| Formula | Case | Theory | Shortest bond length from Ru to ammonia [Å] | Longest bond length from Ru to ammonia [Å] | Ru–O distance to the hydroxido ligand [Å] | min. Ru–water bond length [Å] | Largest Ru–Ow bond distance [Å] |
|---|---|---|---|---|---|---|---|
| aqueous-phase [Ru(NH3)3(OH)(H2O)2]+ | geometry: octahedral, multiplicity: 1 | B3LYP-D4/C-PCM with no outer waters | 2.109 | 2.146 | 2.095 | 2.221 | 2.228 |